DFT results

stack of MoS2, MoS2 and WS2 (bottom to top) in AbA CaC BcB stacking, anion positions in capital letters, lowest plane first, strained to remove the lattice mismatch by rev-vdW-DF2 with spin-orbit coupling (remark: not checked against measurements) → wavefunction weight on layer 2 from the bottom at the conduction band edge E_c 55 %, wavefunction weight on layer 3 from the bottom at the conduction band edge E_c 22 %